DFT results

zircon-type HfSiO4, Ru_{i} / DFT (r2SCAN) / ruthenium Bader net charge at a total defect charge of -4 -1.26 e